Within r2SCAN, Hf2TiMoC4 (C2/m) is found to have a shortest distance from Ti to its first shell of neighbours of 2.205 Å and a longest distance from Ti to its first shell of neighbours of 2.207 Å. Within optB88-vdW, NbMoSe4 (P-6m2) is found to have an energy of formation of -0.76 eV/atom. Within PBEsol, Pb3ZnS4 (R-3m) (pressure: 0.5 GPa) is found to have a volume of 22.8 Å³/atom. PdPtNi2 (P4mm) was studied in EAM (force field), where its lowest optical phonon at the zone centre (negative if imaginary) equals 96.13 cm⁻¹. ordered Sn0.25Ge0.75S0.25Se0.75 (Pmm2) (pressure: 8 GPa) was studied in PBEsol, where its volume equals 20.0 Å³/atom. PtTe2 (P-3m1) was studied in LDA, where its density of states within about 0.2 eV of the Fermi level equals 0.414 states/eV per atom and its mean Fermi velocity equals 5.952 10⁵ m/s. Within PBE, Ba3ZrTi2Se9 (P4mm) (-2.4% biaxial strain in the (100) plane) is found to have a calculated band gap of 0.00 eV. Within rev-vdW-DF2, ordered SnS0.5Se0.5 (Pmn21) (+3% biaxial strain in (010), no Poisson relaxation) is found to have a hole mass (harmonic mean over directions) of 0.377 m_e, an energy relative to the unstrained cell of 11.49 meV/atom and a mean in-plane stress, positive in tension of 2.224 GPa. TiNbRh4 (F-43m) was studied in MACE-MPA-0 (machine-learned potential), where its shear modulus (Hill average) equals 78.53 GPa, its Young's modulus (Hill average) equals 209.8 GPa, its elastic constant C11 equals 284.6 GPa, its elastic constant C12 equals 177.0 GPa and its elastic constant C44 equals 101.2 GPa. Within Stillinger-Weber (force field), ordered Hg0.5Zn0.5S0.5Se0.5 (P3m1) is found to have an elastic constant C44 of 25.63 GPa, a Poisson's ratio (Hill average) of 0.323, a longitudinal speed of sound in a polycrystal of 4.077 km/s, a transverse speed of sound in a polycrystal of 2.083 km/s and an elastic Debye temperature of 240.9 K. WTiO4 (Pmmm) (+3% (100) biaxial strain) was studied in vdW-DF2, where its volume equals 12.0 Å³/atom. HfRuN2 (P-6m2) was studied in PBEsol, where its density of states within about 0.2 eV of the Fermi level equals 0.665 states/eV per atom.